Simulation summary

Calculations on Zn on Al's site near the interface of amorphous Al2O3 on amorphous InGaZnO4 (0.9 Å into the amorphous Al2O3 from interface 1, at a site bonded to 4 O) with DFT-r2SCAN (remark: one site in one model; one charge is only metastable; the glass itself may hold the carrier; includes a wider rearrangement of the stack; not converged with the cell's size; the same calculation in HSE06 missed its lab check) yield a defect level (0/-1) above EV of a-InGaZnO4 of 0.28 eV. Calculations on a single oxygen vacancy flanked by 2 N that substitute for 2 O, near the interface of amorphous SiO2 on amorphous InGaZnO4 (6.4 Å into the a-InGaZnO4 from interface 1) with DFT-r2SCAN (remark: one site in one model; the glass itself may hold the carrier; the defect moves or rebonds away from this site; an unsure charge correction; the same calculation in HSE06 missed its lab check) yield a defect level (+6/+5) above EV of a-InGaZnO4 of 1.28 eV.